When interstitial H in amorphous In-Ga-Zn-O with an In:Ga:Zn atomic ratio of 4:2:3 (168-atom supercell, sample 4) is calculated with DFT (r2SCAN) (remark: a learned potential made the glass; not checked against measurements), the E_mean over all O sites − E_min (lowest found), charge state +1 is 1.15 eV and the standard deviation of the energy distribution over all O sites, +1 charge state is 0.39 eV. We ran DFT (r2SCAN) on a Ga atom (bonded to 4 O; 3.75 Å from the defect) at an O vacancy holding one H (charge -1; as H on metal; the missing O was bonded to 3 Ga; nearest metals Ga at 1.3 Å, Ga at 2.0 Å, Ga at 2.4 Å, Ga at 3.0 Å and Ga at 3.5 Å) in amorphous GaZnO_x (Ga/Zn = 5/1) (remark: such values missed their lab check; a learned potential made the glass; metals trap two of the electrons, and in HSE06 such forms are almost never as stable as charge +1) and found that its quadrupole interaction constant C_Q of the ⁷¹Ga nucleus is -8.5 MHz and its asymmetry parameter η of the electric field gradient tensor is 0.68. We ran ωB97M-V/SMD//B3LYP-D4 on the aqueous cleavage of the Si-O bond of SiF3-OSO2OH (a cluster model of SiO2 in sulfuric acid) by water (helped by H3PO4) (3 additional explicit water molecules, 1 M etchant, associative mechanism) (remark: this method missed its lab check) and found that its Eel(reactant complex) − Eel(separated reactants) is -106.4 kJ mol⁻¹, its electronic energy of TS1 (Si–O bond formation) relative to the isolated reactants is -99.4 kJ mol⁻¹, its electronic energy of INT1 (adduct) relative to the isolated reactants is -116.9 kJ mol⁻¹, its ΔEel(TS2, Si–O formation) vs. separated reactants is -99.1 kJ mol⁻¹, its electronic energy of the second intermediate (adduct) relative to the isolated reactants is -145.6 kJ mol⁻¹ and its relative electronic energy of TS3 (H transfer, separated reactants set to zero) is -123.3 kJ mol⁻¹. When the capture of a free electron by vapor-phase SnH3(SH) with dissociation to SnH3⁻ + SH is calculated with B2GP-PLYP-D3(BJ)//ωB97X-D3(BJ) (remark: not checked against measurements), the minimum energy thermochemically required for the reaction at 0 K is 1.26 eV. When the point defect C(Al) in α-alumina (charge +2, spin 1/2, about C1 symmetry, nucleus: Al with 6 O at 1.85 to 1.97 Å, 3.36 Å from the atom with the most spin) is calculated with hybrid DFT (HSE06) (remark: the isotropic part lacks core polarization), the smallest-magnitude principal value of the ²⁷Al hyperfine tensor is -4.44 MHz, the ²⁷Al principal hyperfine constant Aii (middle in magnitude) is -5.59 MHz and the largest-magnitude principal component of A(²⁷Al) is -6.10 MHz. We ran non-spin-polarized r²SCAN+rVV10//rev-vdW-DF2 on the reaction SiIN(CH3)2* → SiN(CH3)2* + I* on C49-TiSi2(021) (remark: the same calculation in rev-vdW-DF2 missed its lab check; these minima needn't be the lowest) and found that its forward barrier height from the neighboring reactant-side minimum to the saddle point is 0.154 eV and its Ea,rev from the local minimum directly following the TS is 0.459 eV. We ran r²SCAN ΔSCF on r²SCAN+rVV10 geometries on a surface O atom (bonded to Si, and to S of the adsorbate; accepting an H bond from O; 0.9 Å below the adsorbate-free surface's top heavy atom) beside reacted SO2 (inserted into a surface Si-O bond) on OH-terminated amorphous SiO2 (4.1 OH nm⁻²) (surface coverage 0.69 nm⁻²) (remark: its lab check passed, but had no case like this; one small patch, and a learned potential made the glass; the surface is metastable, as it has a lower form; other products may be lower) and found that its O 1s XPS peak position on a binding-energy scale zeroed at the adsorbate-free surface's vacuum level and calibrated with one measured line is 538.83 eV, its O 1s binding energy shift relative to the substrate peak is 0.62 eV, its O 1s XPS shift due to initial-state effects, measured from the substrate's own peak is 1.03 eV and its final-state term of ΔEB(O 1s) relative to the substrate peak is -0.41 eV. We ran hybrid DFT (HSE06) on an O vacancy with added F near the interface of amorphous Al2O3 on amorphous InGaZnO4 (0.7 Å into the amorphous InGaZnO4 from interface 2) (remark: one site in one model; shallow levels aren't counted) and found that its stable charge state q for any EF in the a-InGaZnO4 gap is 1 e. We ran transition-state theory on r²SCAN+rVV10 on the reaction RuCp2 → C10H9Ru* + H* (by C-H scission, with the H going to the surface's N; RuCp2 = bis(cyclopentadienyl)ruthenium) at a full inhibitor layer of acetic acid (bound by AcOH → C2H3O2* + ½ H2; 5.6 per nm²) on clean TiN (100) facet (1.78 nm² slab cell, gas phase at 10 Pa) (remark: not checked against measurements; a higher saddle may lie on the way; with estimated vibrations) and found that its Arrhenius activation energy of the surface reaction starting from the adsorbed state at 250 °C is 3.50 eV, its log10 of the prefactor of the reaction from the adsorbed state in s⁻¹ at 250 °C is 12.8, its base-10 logarithm of the unimolecular rate constant from the adsorbed state in s⁻¹ at 250 °C is -21.0 and its log₁₀ of the forward reaction rate per surface site (s⁻¹) at 250 °C, back reaction ignored is -28.9. When an In atom (bonded to 5 O; 3.62 Å from the defect) at an O vacancy (charge +2; the missing O was bonded to 1 Ga and 2 Zn; nearest metals Ga at 2.0 Å, Zn at 2.1 Å, Zn at 2.7 Å, Ga at 3.1 Å and Ga at 3.1 Å) in a-InGaZnO4 (cooling rate 3 K/ps) is calculated with DFT (r2SCAN) (remark: not checked against measurements; a learned potential made the glass; the structure isn't a minimum in HSE06; includes a lasting rearrangement of the glass; without the cell's charged background, about 0.2 eV higher per unit of positive charge; with the core hole its sign may differ), the initial-state ΔBE(In 1s) vs. the In mean in the defect-free film is 0.17 eV and the defect-induced initial-state shift in the In 1s binding energy of the same atom is -0.11 eV. We ran r²SCAN+rVV10//rev-vdW-DF2 on C2H4 adsorbed on the O-precovered Al-terminated θ-CuAl2(001) surface (10.9 O atoms/nm²) (simulation cell of 1.46 nm² in the surface plane) (remark: the same calculation in rev-vdW-DF2 missed its lab check on clean surfaces; the surface itself rearranges; the layer rearranges into a higher form than its reference, and a lower one may exist; the layer has a lower arrangement that the search missed; may include a further rebuilding of the surface) and found that its ΔE_ads (negative for stable adsorption) is -1.41 eV and its ΔΔE_ads vs. clean surface (positive = weaker binding) is 0.02 eV. We ran one-shot HSE06 on r²SCAN+rVV10 orbitals and geometries on a vacuum-separated HfO2 (001) slab containing 6 cation layers and constructed from the monoclinic structure (space group P21/c) (HF uptake: 2 per 26 Å² per face) (remark: not checked against measurements) and found that its specific surface energy (mean of both faces, relative to the crystal and free HF at 0 K) is -0.7 J m⁻², its energy with respect to the bulk monoclinic (P21/c) phase and isolated HF at 0 K is -185.9 meV per cation and its average adsorption energy E_ads per HF molecule, referenced to the clean slab (negative if favourable) is -1.888 eV. We ran optB88-vdW//rev-vdW-DF2 on the decomposition of the NH adsorbate to H and N adatoms on mixed Al/Rh-terminated RhAl(110) (remark: not checked against measurements) and found that its reaction energy for separately adsorbed reactants and products is 0.65 eV. When interstitial H at the coincidence interface of Si-terminated CoSi2(111) with β-Si3N4(0001) (one solute per 0.49 nm² of interface, lattice-matched at 4:1 surface cells with a 0° twist, mismatch strain of -1.2% and -1.2% taken up by Si3N4) is calculated with DFT (r2SCAN) (remark: not checked against measurements; an idealized interface, with no sites tried inside the Si3N4), the segregation energy at the most stable site, relative to an interstitial site in bulk CoSi2 (negative = favourable) is -1.54 eV. When an O atom (neighbours In at 2.16 Å (which has 6 O), In at 2.16 Å (4 O), In at 2.19 Å (5 O), In at 2.34 Å (6 O); 3.25 Å from the defect) at an O vacancy (charge +1; the missing O was bonded to 1 In and 3 Zn; nearest metals In at 2.1 Å, Zn at 2.2 Å, Zn at 2.5 Å, Zn at 2.7 Å and Zn at 3.3 Å) in amorphous 3:1:1 indium-gallium-zinc oxide is calculated with HSE06 on r²SCAN geometries (remark: not checked against measurements; a learned potential made the glass; it may ionize in a larger cell; this form is never the stable one in HSE06), the oxygen-17 isotropic hyperfine coupling (HFC) is -79.7 MHz, the ¹⁷O hyperfine principal value (smallest in magnitude) is -72.2 MHz, the intermediate-magnitude principal value of the ¹⁷O hyperfine tensor is -72.7 MHz and the oxygen-17 principal hyperfine parameter A of largest magnitude is -94.3 MHz. We ran r²SCAN+rVV10 on HfO2:Y (Pca2₁, 6.25% cation-site substitution, 1.56% of O sites vacant for charge balance) ((111) film, +1% epitaxial strain, one Hf30Y2O63 SQS supercell) and found that its ρ is 10.018 g/cm^3 and its effective polar phonon frequency is 293 1/cm. We ran PBE0-D3(BJ)//ωB97X-D3(BJ) on the gas-phase reaction e + MgCl(OH) → OH⁺ + MgCl + 2e (remark: not checked against measurements) and found that its minimum energy thermochemically required for the reaction at 0 K is 17.33 eV. When Sb substituting for Ag at an intrinsic stacking fault (ISF) on (111) in silver in Fm-3m is calculated with PBEsol on rescaled r²SCAN geometries (VASP) (remark: not checked against measurements), the ΔE_seg (site adjacent to the fault plane, nearest position, negative = segregation favored) is -0.083 eV. When Co substituting for Al at the Σ5 (310)[001] symmetric tilt grain boundary in CsCl-type NiAl (one solute atom per 0.78 nm²) is calculated with DFT (PBEsol) (remark: not checked against measurements), the Rice-Wang change in work of separation per solute atom, solute at its most stable site on either fracture surface (negative if embrittling) is 0.62 eV. When RuO4 adsorbed on a full inhibitor layer of CF3COOH (bound by CF3COOH + NH2* → C2O2F3* + NH3; 3.4 per nm²), less one molecule per cell, on amorphous Si3N4 with 4.3 NH2 and 4.3 NH per nm² (1.16 nm² cell) is calculated with rev-vdW-DF2//r²SCAN+rVV10 (remark: not checked against measurements; one patch of a glass that a learned potential made; the slab has a lower form), the non-dissociative adsorption energy (negative if bound) is -0.46 eV. When the SiH2(CH3)2* fragmentation step giving SiH2CH3* + CH3* on an Cu(111) slab is calculated with harmonic transition-state theory on r²SCAN+rVV10//rev-vdW-DF2 (remark: the same calculation in rev-vdW-DF2 missed its lab check on barriers; only an estimate, as no saddle converged), the lg(k_fwd/s⁻¹) at 200 °C is 2.2, the lg(k_fwd/s⁻¹) at 300 °C is 4.0, the lg(k_fwd/s⁻¹) at 400 °C is 5.3, the lg(k_rev/s⁻¹) at 300 °C, site-normalised, unit coverages is 6.9 and the common logarithm of the reaction probability per molecule striking the surface from the gas at 300 °C is -4.6. When V_O defect in amorphous In-Zn oxide, In/Zn = 5/1 (174-atom supercell, sample 3) is calculated with DD-PBE0 + transition-state theory with r²SCAN prefactors (remark: a learned potential made the glass; not checked against measurements; corrected for the glass's own relaxation), the Arrhenius activation energy of the defect diffusivity (q = +2, 100–400 °C) is 1.38 eV and the log10 of the diffusion pre-exponential factor D0 in cm²/s, charge state +2, 100 to 400 °C is -0.4. We ran RPBE on rescaled r²SCAN geometries on a free-standing 0.77 nm thick (100) film of Ir in Fm-3m (4 atomic layers, with 6.7 H atoms/nm² adsorbed in an ordered layer on the top face, 300 K, current along [001]) (remark: not checked against measurements) and found that its ballistic conductance per unit width at E − EF = -0.2 eV is 18.4 G₀/nm, its ballistic conductance per unit width at E − EF = -0.1 eV is 18.9 G₀/nm, its ballistic conductance per unit width at E − EF = +0.1 eV is 16.0 G₀/nm and its ballistic conductance per unit width at E − EF = +0.2 eV is 15.2 G₀/nm. We ran r²SCAN+rVV10 on In-doped tetragonal (P42/nmc) ZrO2 with In on 12.5% of cation sites and compensating vacancies on 3.12% of O sites (σ = 0, single SQS configuration, Zr28In4O62) (remark: not checked against measurements) and found that its isotropic aggregate bulk modulus, (KV + KR)/2 is 192 GPa and its VRH shear modulus is 69 GPa. We ran HSE06 on r²SCAN geometries on shear displacement of 1/2[1-10] across the (111) slip plane in gallium antimonide in F-43m (cut between bilayers, i.e. shuffle set) (remark: not checked against measurements; the cell has little or no gap) and found that its unstable stacking energy, atoms relaxed laterally as well as along the fault normal is 1028 mJ/m². We ran ωB97M-V//ωB97X-D3(BJ) on the gas-phase fragmentation pathway [ZnF]⁺ → [F]⁺ + Zn (remark: not checked against measurements) and found that its dissociation energy (T = 0 K) is 10.93 eV. When wurtzite GaN doped with 4.17% Gd on the cation sites (zero stress, one Ga46Gd2N48 SQS supercell, best unconstrained minimum-energy path found for switching 48 f.u.) is calculated with DFT (r2SCAN) (remark: not checked against measurements), the switching barrier Eb is 104.7 meV per formula unit. When gaseous WH3⁻ (quintet, anion of: tungsten trihydride) is calculated with ωB97M-V//ωB97X-D3(BJ), the electronic energy of the triplet state with respect to the quintet state is 0.50 eV. When the C(Si)-V(Si) associate in 4H-silicon carbide in P63mc (4H polytype, charge -2, spin 1, on the hexagonal site of Si and the quasi-cubic site of Si, about C1 symmetry, nucleus: Si with 4 C at 1.87 to 1.91 Å, 1.89 Å from the atom with the most spin, mean of 2 alike) is calculated with PBEsol on HSE06 geometries, the atomic spin population (Voronoi partitioning) is 0.012 electrons. We ran ωB97M-V without VV10//ωB97X-D3(BJ) on gaseous ZnMe(OPh) (name: methyl(phenoxo)zinc) and found that its dipole moment is 2.35 D. When the aqueous cleavage of the B-N bond of B(OH)2-NHBH2 (a cluster model of boron nitride) by OH⁻ (3 additional explicit water molecules, 1 M etchant, associative mechanism) is calculated with r²SCAN-D4/SMD//B3LYP-D4 (remark: this method missed its lab check; the change with temperature is unreliable), the log10 of the Eyring rate constant per bond (s⁻¹) at 80 °C and 1 M etchant is 1.6. When the gas-phase dissociative ionization e⁻ + Si(SiMe3)Cl2 → Si(SiMe3)Cl⁺ + Cl + 2 e⁻ is calculated with PBE0-D3(BJ)//ωB97X-D3(BJ) (remark: not checked against measurements), the minimum energy thermochemically required for the reaction at 0 K is 11.12 eV.